Q: What does rev-vdW-DF2 give for an ordered monolayer of the phosphonic acid C6H6F9O3P (R-PO(OH)2 → RPO3H* + ½ H2, R = 1H,1H,2H,2H-perfluorohexyl) on bare Ag(111) (2.32 molecules per nm², 1 per cell)?
A: The number of gauche torsions along the tails, N<sub>g</sub> is 0 per cell, the mean count of surface attachment bonds is 3 per molecule and the average length of the bonds between the molecule's oxygen and surface silver is 2.41 angstrom.

Q: What does rev-vdW-DF2 give for an ordered monolayer of the aminosilane C14H16F17NSi (O-H* + R-SiMe2(NMe2) → O-SiMe2R* + HNMe2, R = 1H,1H,2H,2H-perfluorodecyl) on hydroxylated wurtzite ZnO(0001), with 5.6 bridging OH per nm² (coverage 2.77 molecules nm⁻², 1 per surface cell) (remark: the polar slab has an unscreened field)?
A: The number of gauche torsions along the tails, N<sub>g</sub> is 0 per cell, the mean count of surface attachment bonds is 1 per molecule and the Si_ads–O_surf bond distance is 1.65 angstrom.

Task: estimate the rev-vdW-DF2 result for an ordered monolayer of the amine C8H19N (R-NH2 → RNH2*, R = octyl) on bare Ta(110) surface (coverage 3.72 molecules nm⁻², 2 per surface cell).
Answer: number of gauche torsions along the tails, N<sub>g</sub> 0 per cell, mean count of surface attachment bonds 1 per molecule and average length of the bonds between the molecule's nitrogen and surface tantalum 2.33 angstrom

Task: estimate the rev-vdW-DF2 result for an ordered monolayer of the phosphonic acid C8H19O3P (R-PO(OH)2 → RPO3* + H2, R = octyl) on bare Ir(111) surface (coverage 4.49 molecules nm⁻², 2 per surface cell).
Answer: number of gauche torsions along the tails, N<sub>g</sub> 0 per cell, mean count of surface attachment bonds 3 per molecule and average length of the bonds between the molecule's oxygen and surface iridium 2.06 angstrom